First-principles data

Calculations on monoclinic lutetium pyrosilicate (C2/m) (+1% biaxial strain parallel to (001)) with optB88-vdW (remark: doubtful) yield a hole effective mass m_h* harmonically averaged over directions of 2.539 mₑ.
With PBE, we obtain for tetragonal ordered Sn0.2Si0.8C (I-4m2) (shear strain of +3.6% between the [100] and [001] directions) (remark: doubtful) a hole effective mass m_h* harmonically averaged over directions of 0.633 mₑ.
Calculations on rhombohedral barium titanate (uniaxially strained by +3% along [0001]) with revPBE (remark: doubtful) yield a hole effective mass m_h* harmonically averaged over directions of 1.241 mₑ.
With LDA, we obtain for tetragonal Ag3Cu3N2 (P-4m2) (uniaxially strained by +1.5% along [110]) a hole effective mass m_h* harmonically averaged over directions of 0.255 mₑ.
Calculations on monoclinic ZrGeSiO6 (P2) with PBEsol (remark: doubtful) yield a hole effective mass m_h* harmonically averaged over directions of 2.527 mₑ.
With GLLB-SC, we obtain for trigonal Zn6S5Se (P3m1) (-3% biaxial strain parallel to (0001)) a hole effective mass m_h* harmonically averaged over directions of 0.446 mₑ.
With PBE, we obtain for tetragonal hafnium germanate (I41/a) (+3% biaxial strain parallel to (001)) (remark: doubtful) a hole effective mass m_h* harmonically averaged over directions of 0.917 mₑ.
With rev-vdW-DF2, we obtain for tetragonal CdPbO2 (P4mm) (remark: doubtful) a hole effective mass m_h* harmonically averaged over directions of 0.690 mₑ.
Calculations on rhombohedral AlGaZnO4 (R3m) (uniaxially strained by +1.5% along [11-20]) with PBE (remark: doubtful) yield a hole effective mass m_h* harmonically averaged over directions of 1.217 mₑ.
Calculations on rhombohedral HgCd2Zn2S5 (R3m) (+3% biaxial strain parallel to (0001)) with PBE yield a hole effective mass m_h* harmonically averaged over directions of 0.282 mₑ, a ΔE vs. the undeformed cell of 11.96 meV atom⁻¹ and a mean in-plane normal stress in the tension-positive convention of 2.766 GPa.
Calculations on rhombohedral BiScSb2Te6 (R3m) with rev-vdW-DF2 yield a hole effective mass m_h* harmonically averaged over directions of 0.181 mₑ.
With PBEsol, we obtain for BaPbSi2O6 (Amm2) (remark: doubtful) a hole effective mass m_h* harmonically averaged over directions of 1.077 mₑ.
Calculations on cubic LuScAl2O6 (Fm-3m) with PW91 yield a hole effective mass m_h* harmonically averaged over directions of 0.682 mₑ.
Calculations on GeSi3O8 (P-4) (+1.6% biaxial strain in the (001) plane) with PBEsol (remark: doubtful) yield a hole effective mass m_h* harmonically averaged over directions of 4.481 mₑ.
With LAK, we obtain for Ge3N4 (P31c) (remark: doubtful) a hole effective mass m_h* harmonically averaged over directions of 1.447 mₑ.
Calculations on an ultrathin sheet of SnSSe (biaxial strain ε_∥ = +1.5%) with PBEsol+SOC (remark: doubtful) yield a hole effective mass m_h* harmonically averaged over directions of 0.338 mₑ.
Calculations on an ultrathin sheet of tin monoxide with r²SCAN yield a hole effective mass m_h* harmonically averaged over directions of 1.074 mₑ.
With r²SCAN, we obtain for α-Ga2O3 (R-3c) (-1% uniaxial strain along [0001]) a hole effective mass m_h* harmonically averaged over directions of 1.419 mₑ, a ΔE vs. the undeformed cell of 0.998 meV atom⁻¹ and an applied uniaxial stress (σ > 0 for tension) of -3.109 GPa.
Calculations on orthorhombic ordered Sn0.75Si0.25O2 (Cmmm) with PBE yield a hole effective mass m_h* harmonically averaged over directions of 1.582 mₑ.
With SCAN, we obtain for cubic ordered Si0.5Sn0.5 (F-43m) a hole effective mass m_h* harmonically averaged over directions of 0.105 mₑ.
Calculations on monoclinic BiSb3S6 (Cm) with PBE+D3(BJ) yield a hole effective mass m_h* harmonically averaged over directions of 0.354 mₑ.
With r²SCAN, we obtain for hexagonal Cs3AuSe (P63/mmc) (at the lattice parameters of Cs3AuS) a hole effective mass m_h* harmonically averaged over directions of 2.081 mₑ.
Calculations on rhombohedral TiSi4C5 (R3m) (2 GPa) with r²SCAN yield a hole effective mass m_h* harmonically averaged over directions of 0.694 mₑ.
Calculations on monoclinic In2Ga3AlN6 (Cm) (+1.5% biaxial strain parallel to (100)) with BLYP yield a hole effective mass m_h* harmonically averaged over directions of 0.357 mₑ.